Calculated properties

orthorhombic RbSb in #19 by r²SCAN+rVV10 -> bulk over shear modulus 2.46, longitudinal sound speed 2.36 km/s, transverse sound speed 1.21 km/s, mean sound speed 1.36 km/s, Debye temperature 116 K, minimum lattice thermal conductivity 0.22 W/(m K)
triclinic C8H12FNO4S in #2 by r²SCAN+rVV10 -> elastic constant (C44) 8.3 GPa, elastic constant (C55) 7.6 GPa, elastic constant (C66) 4.1 GPa, elastic constant (C14) 0.8 GPa, elastic constant (C15) -3.7 GPa, elastic constant (C16) -1.5 GPa
monoclinic NaYP4O12 in #14 by r²SCAN -> energy above hull 0.0 meV/atom, cohesive energy 5.59 eV/atom, density 3.14 g/cm³
Mg2Au3Ga2 in C2/m by r²SCAN -> interband ε2 (3 eV) 15, interband ε2 (5 eV) 4.0
rhombohedral Co2FeGeO6 in #146 by r²SCAN+U -> magnetic moment 0.0 μB/atom
cubic Pd2CuZn in #225 by r²SCAN -> plasma frequency 5.85 eV, rms Fermi velocity 10.6 ×10⁵ m/s, resistivity times mean free path 15.3 ×10⁻¹⁶ Ω m²
trigonal SrBe2As2 in #164 by r²SCAN -> energy above hull 15 meV/atom, cohesive energy 3.75 eV/atom, density 4.44 g/cm³
C30H28N2O14Zn3 in P-1 by r²SCAN+rVV10 -> electrons per atom (filled shells, C 2p) 2.7, band centre from the valence band top (filled shells, C 2p) -5.39 eV, electrons per atom (filled shells, O 2p) 4.8, band centre from the valence band top (filled shells, O 2p) -4.04 eV
orthorhombic La2OS2 in #36 by r²SCAN -> field gradient Vzz (O) 2.11 ×10²¹ V/m², field gradient's asymmetry (O) 0.64, quadrupole coupling size (O) 1.30 MHz, highest NQR line (O) 0.366 MHz
orthorhombic Ag2ZnGa2 in #36 by r²SCAN -> absorption of a small sphere in water (400 to 700 nm) 10 μm²/μm³, absorption of a small sphere in water (700 to 1350 nm) 2.6 μm²/μm³
tetragonal GdOs2Si2 in #139 by r²SCAN -> colour CIELAB (L*) 68, colour CIELAB (a*) -1, colour CIELAB (b*) 0.00, colour CIELAB (C*) 1
Cm2MoN4 in Fddd by r²SCAN -> mean Bader charge (Cm) 1.93 e, mean Bader charge (Mo) 2.16 e, mean Bader charge (N) -1.50 e
tetragonal Ni9Al3C in #123 by r²SCAN -> reflectance (450 nm) 51 %, reflectance (550 nm) 55 %, reflectance (633 nm) 62 %, reflectance (650 nm) 63 %
trigonal MnNpTiO6 in #163 by r²SCAN+U -> formation energy -2.9 eV/atom
Mg2Rh4AlSi in P4/mmm by r²SCAN -> plasma frequency 4.81 eV, rms Fermi velocity 8.19 ×10⁵ m/s, resistivity times mean free path 19.1 ×10⁻¹⁶ Ω m², lowest plasma frequency 4.62 eV, highest plasma frequency 4.91 eV, resistivity times mean free path along best axis 18.5 ×10⁻¹⁶ Ω m²
GdYCu2O2S2 in P4mm by r²SCAN shifted to the HSE06 gap -> theoretical onset above band gap 0.05 eV, onset of direct absorption at 10 per μm 3.42 eV, direct absorption at 589 nm 0.00 per μm, efficiency of an ideal solar cell 0.5 μm thick by direct absorption 6.9 %
monoclinic AuRhF6 in #12 by r²SCAN+rVV10 -> volume 13 Å³/atom
monoclinic CaWO4·2H2O in #15 by r²SCAN+rVV10 -> hole mass (at 8° from the normal to the bc plane) 5.5 m_e, hole mass (at 8° from c) 21 m_e, hole mass (along b) 40 m_e
BaCaZn10 in Pmmm by r²SCAN -> elastic constant (C11) 135 GPa, elastic constant (C12) 43.8 GPa, elastic constant (C13) 35.1 GPa, elastic constant (C22) 88.7 GPa, elastic constant (C23) 46.0 GPa, elastic constant (C33) 95.9 GPa
scheelite-type KReO4 by HSE06 -> theoretical least direct gap 5.67 eV, theoretical band gap with spin-orbit coupling 5.63 eV, theoretical least direct gap with spin-orbit coupling 5.63 eV
Li2AuSb in F-43m, 121Sb Mössbauer spectrum by r²SCAN -> isomer shift against InSb (Sb) 1.04 mm/s, quadrupole coupling (Sb) 0.00 mm/s
tetragonal MnRh5Ir2 in #139 by r²SCAN -> mean Bader basin volume (Mn) 10.1 Å³, mean Bader basin volume (Rh) 14.3 Å³, mean Bader basin volume (Ir) 14.6 Å³
Ba2MnF6 in I4/mmm by r²SCAN+U -> magnetic moment 0.0 μB/atom
trigonal Yb2In3Ga in #156 by r²SCAN -> absorption of a small sphere in water (400 to 700 nm) 9.8 μm²/μm³, absorption of a small sphere in water (700 to 1350 nm) 3.6 μm²/μm³